First-principles data

HSE06+D3 predicts that ordered W0.5Mo0.5TeSe [P-6m2] has a magnetic moment of 0.00 μ_B/atom.

r2SCAN gives Lu2UO6 [C2/c] a magnetic moment of 0.00 μ_B/atom.